First-principles data

Crystal	Space group	Case	Method	Remark	Result
rutile TiO2 with 4 Sb for Ti and 1 Ti vacancy in 16 formula units	-	lowest arrangement found, stress-free, space group C2/m, the ideal rutile cell's axes a ≤ b	PBEsol on r2SCAN+rVV10 geometries	not checked against measurements; the rutile cell can't hold a distortion that may lower it	average Born effective charge of Sb along the a axis 5.83 e; average Born dynamical charge of Sb along b 5.84 e; average Born effective charge of Sb along the c axis 5.16 e; average Born effective charge of Ti along the a axis 5.27 e; average Born dynamical charge of Ti along b 5.35 e; average Born effective charge of Ti along the c axis 7.00 e
H-doped anatase TiO2 (I41/amd) with 3.12% of the O sites substituted (1.8×10²¹ cm⁻³)	-	periodic array of neutral dopants, at the undoped r2SCAN lattice, no spin-orbit coupling	DFT (r2SCAN)	not checked against measurements; the Fermi level is uncertain	Fermi energy E_F above the conduction-band minimum (CBM) 0.419 eV
bare RuAl(110)	-	ordered monolayer of the amine C4H11N (R-NH2 → RNH2*, R = butyl), 3.19 molecules per nm², 2 per cell	r2SCAN+rVV10 on rev-vdW-DF2 geometries	this kind of calculation missed its lab check; r2SCAN+rVV10's magnetism here may be an artefact; such changes were mostly too negative	work function change upon coating -2.39 eV
reaction Ni(EtCp)2(g) + 7 N2H4(g) → Ni(s) + 14 HCN(g) + 16 H2(g)	-	-	rev-vdW-DF2	this method missed its lab check, putting depositions too far uphill	electronic contribution to the reaction energy 16.55 eV; reaction free energy ΔG(T = 200 °C, p_i = 1 bar for each gas) -2.51 eV; reaction free energy ΔG(T = 300 °C, p_i = 1 bar for each gas) -5.55 eV; reaction free energy ΔG(T = 400 °C, p_i = 1 bar for each gas) -8.65 eV
β-Si3N4(0001) with 6.0 NH2 and 6.0 NH per nm²	-	band of the bend of NH bonded to two Si (the 3rd highest in wavenumber of 3 such; one mode per cell) at the reacting site after the step N-HfCl3* + NH3 → N-HfCl2(NH2)* + HCl (earlier: HfCl4 binds at N-H and loses Cl as HCl), 1.5 nm² cell	rev-vdW-DF2	not checked against measurements; the product may have lower forms; less sure, as it couples to atoms that were held	integrated IR absorption intensity per cell, polarised along the surface normal 4.8 km/mol
monoclinic HfO2(010) between W(110) electrodes with 5.6 more O per nm²	-	Si on Hf's site (2.0 Å into the monoclinic HfO2(010) from the electrode's outer plane; nearest its centre are Si at 0.0 Å, O at 1.6 Å and O at 1.7 Å) in a stack	PBEsol on r2SCAN geometries	atoms' shifts narrowly missed their lab check; one small model of the interface; includes a wider rearrangement of the stack	initial-state Hf 4f binding energy shift due to the defect, for a single atom 3.6 Å from the defect centre -0.02 eV; initial-state Hf 4f binding energy shift due to the defect, for a single atom 3.7 Å from the defect centre -0.07 eV; initial-state O 1s binding energy shift due to the defect, for a single atom 3.8 Å from the defect centre -0.05 eV; initial-state O 1s binding energy shift due to the defect, for a single atom 4.0 Å from the defect centre -0.18 eV
HfC	Fm-3m	Cd solute, rich limits set by the pure elements or spontaneous vacancies, ignoring other compounds	optB86b-vdW on r2SCAN geometries	the same calculation in r2SCAN missed its lab check; this route is in doubt	equilibrium activation energy for diffusion by the Hf vacancy mechanism, relative to its most stable site (Hf-rich limit) 12.19 eV; activation energy for Hf-vacancy-mediated diffusion at equilibrium under C-rich conditions, referenced to the most stable site 8.70 eV
InSb (F-43m) with Sn on 3.12% of the In sites (4.5×10²⁰ cm⁻³)	-	periodic array of neutral dopants, at the undoped r2SCAN+rVV10 lattice, no spin-orbit coupling	TASK on r2SCAN geometries	the same calculation in HSE06 missed its lab check; the sampled k-points may miss some valleys	absorption-edge upshift ΔE (undoped host + jellium, same electron concentration n) 1.076 eV; optical effective mass of the undoped host with the same number of electrons added in a jellium background 0.191 m_0; unscreened plasma frequency of the undoped host with the same number of electrons in a jellium background 1.80 eV
a-InGaZnO (In:Ga:Zn = 1:1:4)	-	Zn atom (bonded to 4 O; 3.30 Å from the defect) at an O vacancy with one H 2.9 Å away (charge -1; as H on metal; the missing O was bonded to 4 Zn; the metals nearest to the vacant site are Zn at 1.1 Å, Zn at 1.6 Å, Zn at 2.2 Å, Zn at 3.2 Å and Zn at 3.3 Å)	HSE06 on r2SCAN geometries	such values missed their lab check; a learned potential made the glass; metals trap two of the electrons, and in HSE06 such forms are almost never as stable as charge +1; includes a lasting rearrangement of the glass	C_Q(⁶⁷Zn) -12.8 MHz
wurtzite GaN	P63mc	Fe on Ga's site next to Zn on Ga's site, charge -1, spin 5/2, about Cs symmetry, nucleus: N with 2 Ga at 1.91 Å, 1 Fe at 1.92 Å and 1 Zn at 2.03 Å, 1.92 Å from the atom with the most spin	hybrid DFT (HSE06)	-	isotropic part of the nitrogen-14 hyperfine tensor 5.34 MHz; ¹⁴N anisotropic hyperfine constant b (A∥ = a + 2b) 0.89 MHz; Voronoi atomic spin population ρ 0.204 electrons; PAW-sphere s spin population of the atom 0.011 electrons; integrated p spin density inside the atomic PAW sphere 0.128 electrons
subsurface N interstitial at the Ir(211) stepped surface	-	the most weakly bound atom of an adsorbed layer of 5.5 N atoms/nm² (4 per cell), with the others left on the surface, most stable site 2.15 to 4.3 Å deep	r2SCAN+rVV10 on rescaled rev-vdW-DF2 geometries	the same calculation in rev-vdW-DF2 missed its lab check on pure metals; reference state: metastable, as a structure with two adatoms bonded lies lower	relative energy (on-surface nitrogen taken as zero) 2.60 eV
a 4-atom Bi cluster on bare Ge(100), with buckled dimers (p(2×2))	-	unreacted with the surface	HSE06+D3(BJ)//r2SCAN+rVV10	the same calculation in r2SCAN+rVV10 missed its lab check	ΔE(upright or heaped − flat-lying) 0.37 eV
InN (space group P63mc) with 2.78% Te occupancy of the N sites (8.9×10²⁰ Te atoms per cm³)	-	periodic array of neutral dopants, at the undoped r2SCAN lattice, no spin-orbit coupling	LAK on r2SCAN geometries	not checked against measurements	Fermi level referenced to the CBM in the charged, jellium-compensated undoped cell with as many conduction electrons 1.523 eV
aqueous [Cd(C6H4O2)(OH)(H2O)]⁻	-	roughly tetrahedral, singlet, ligand bound by 2 phenolic O; ligand, in any protonation state: catecholate	B3LYP-D4/C-PCM with no outer waters	-	O–H bond length for the most positively charged H 0.970 Å; zero point energy E_ZP 318.3 kJ/mol; CN(Cd) 4
Al3Sc	Pm-3m	Sc-site Zr	DFT (r2SCAN)	not checked against measurements	Zr impurity formation energy, referenced to bulk Zr and bulk Sc -0.15 eV
fluorinated m-HfO2(001), 7.6 F nm⁻² in bridging sites	-	recoil ejection of Hf from the surface, kick 25° from the outward normal at a random open azimuth to the Hf atom, which has 4 Hf-O and 2 Hf-F bonds to the surface and lies 1.13 Å below the highest atom, 1.06 nm² cell at 0 K, one trajectory after a recoil of 30.67 eV, the departing fragment being the kicked atoms with any ligands that hung on them, less any that have broken away	r2SCAN molecular dynamics	may be off, as the trajectory didn't conserve energy well	fragment rise at 288.87 fs 6.50 Å; fragment rise at 322.61 fs 7.01 Å; fragment rise at 375.05 fs 7.50 Å
an extra Br atom in amorphous Ta36Si14N50	-	in one cell, at the highest saddle of the easiest endless path, with nearby atoms Si 2.23, Si 2.27, Ta 2.72, Ta 2.88, Ta 3.35, Ta 3.38, Ta 3.40 Å away	DFT (r2SCAN)	a learned potential made the glass; no mode is imaginary here, as the unstable one also moves the host	lowest of the three Br vibrational frequencies with host atoms fixed 140 cm-1; frequency of the second-lowest of the three bromine vibrational modes with the host held fixed 195 cm-1; frequency of the highest of three localized Br vibrations with the host held fixed 246 cm-1
wurtzite-structure BeO with 8.33% of its cation sites occupied by Zn	-	stress-free, one quasi-random Be44Zn4O48 cell, uniform polarization reversal through the layered hexagonal structure	DFT (PBEsol)	the same calculation in r2SCAN+rVV10 missed its lab check; real films switch at far lower fields	intrinsic coercive field from max. dE/dP along the path, forward switching 45.9 MV/cm; intrinsic coercive field from the maximum slope of the switching path, backward 45.5 MV/cm
amorphous InGaZnO4 cooled from the melt at 3 K/ps	-	O atom (bonded to 1 In, 2 Ga and 1 Zn at 1.92 to 2.28 Å), defect-free, quenched sample 6	r2SCAN with semicore states	such values missed their lab check; a learned potential made the glass	oxygen-17 quadrupolar coupling C_Q 2.70 MHz
tetragonal GeO2	-	defect pair of Ge-site Si and Ge-site Ga, charge 0, spin 1/2, about Cs symmetry, nucleus: O with 1 Si at 1.84 Å, 1 Ge at 2.05 Å and 1 Ga at 2.08 Å, with the most spin	hybrid DFT (HSE06)	-	principal component of A(¹⁷O) with the smallest absolute value 64.2 MHz; ¹⁷O principal hyperfine coupling constant (middle by magnitude) 64.9 MHz; ¹⁷O principal hyperfine coupling constant (largest in magnitude) -298 MHz; core-polarisation term of the isotropic ¹⁷O HFCC 103 MHz
amorphous In-Ga-Zn oxide (In:Ga:Zn = 1:3:6)	-	Zn atom (bonded to 4 O; 2.89 Å from the defect) at an O vacancy with one H 4.2 Å away (charge -1; as H on metal; the missing O was bonded to 1 Ga and 3 Zn; the metals nearest to the vacant site are Zn at 1.4 Å, Zn at 1.4 Å, Zn at 1.6 Å, Zn at 3.4 Å and Zn at 3.4 Å)	DFT (r2SCAN)	not checked against measurements; a learned potential made the glass; metals trap two of the electrons, and in HSE06 such forms are almost never as stable as charge +1; without the cell's charged background, about 0.2 eV higher per unit of positive charge; with the core hole its sign may differ	initial-state Zn 1s core-level shift (CLS) from the mean Zn binding energy in the defect-free film 0.09 eV; Zn 1s binding energy shift without final-state effects, relative to the same atom in the absence of the defect -0.07 eV
amorphous indium zinc oxide with an atomic In:Zn ratio of 1:2	-	O atom (bonded to 2 In and 2 Zn; 2.83 Å from the defect) at interstitial H (charge -1; as a hydroxyl; nearest metals In at 2.5 Å, In at 2.6 Å, In at 2.8 Å, In at 2.9 Å and In at 3.3 Å)	HSE06 on r2SCAN geometries	such values missed their lab check; a learned potential made the glass; metals trap two of the electrons, and in HSE06 such forms are almost never as stable as charge +1; includes a lasting rearrangement of the glass	oxygen-17 quadrupolar coupling C_Q -1.09 MHz
amorphous indium gallium oxide with an atomic In:Ga ratio of 2:1	-	O atom (neighbours Ga at 1.89 Å (which has 4 O), Ga at 1.89 Å (4 O), In at 2.27 Å (5 O), In at 2.47 Å (6 O)), defect-free, quenched sample 1, 1 eV broadening, energy scale calibrated to ZnO's measured peak	LAK with a full core hole on r2SCAN geometries	not checked against measurements; a learned potential made the glass	O K-edge XANES peak height (absolute cross section, peak 1 of 4) 1.33 Mb; absolute height of the 2nd of 4 peaks in the oxygen K-edge absorption spectrum 1.16 Mb; σ_abs at the 3rd of 4 O K-edge peaks 0.67 Mb; cross section at the 4th of 4 maxima in the O K-edge XANES 0.30 Mb
Re diffusion along the Rh(111)/Al-terminated α-Al2O3(0001) coincidence interface	-	matched at 3:1 surface cells, rotated by 30°, Al2O3 strained by -2.2% and -2.2%	RPBE	the same calculation in r2SCAN missed its lab check; an idealized interface; the cell's two interfaces act on each other across the thin layer	E_a along [-101], with any defect formation energy included 3.49 eV; E_a along [1-21], with any defect formation energy included 3.49 eV